SG4 gives AgNbSe3 (Cmcm) a density of electronic states g(E) within roughly 0.4 eV on either side of the Fermi level of 0.180 states/eV per atom.
rMS-RPBEl predicts that a neutral H interstitial defect in AgS4YZr (#74) (relative to the pure elements, supercell of 28 atoms) (remark: doubtful: it includes the strain energy of another functional's geometry) has an E_f of 1.15 eV.
hybrid DFT (HSE06) predicts that a neutral Cu vacancy (next to 10 Cu and 2 P) in Cu7P (Fm-3m) (32-atom cell) has a density of electronic states g(E) within roughly 0.4 eV on either side of the Fermi level of 0.188 states/eV per atom.
r2SCAN+D3(BJ)-ATM gives a neutral vacant Cd site (site 1 of 2) in Cd4S5Sn (#139) (relative to the pure elements, supercell of 50 atoms) an E_f of 0.69 eV.
hybrid DFT (HSE06) gives an AlCoCuTa(110) slab (#99) (6.0 Å thick layer) a theoretical band gap E_g of 0.00 eV.
r2SCAN+rVV10 predicts that a substitutional Nb impurity at the Zr site in O3PbZr (#74) (1-in-6 replacement) has a theoretical widest band gap in the vicinity of the Fermi level of 2.512 eV and a theoretical ε(lowest unoccupied) − ε(highest occupied) of 0.000 eV.
DFT-PBEsol predicts that a substitutional Cu impurity at the Al site (11-fold site) in δ-Al3Pd2 (#164) (doped with 5.56% copper) has a density of electronic states g(E) within roughly 0.4 eV on either side of the Fermi level of 0.278 states/eV per atom.
hybrid DFT (HSE06) predicts that AcLaSe3TeTl2 (#6) has a ΔH_f of -1.54 eV per atom.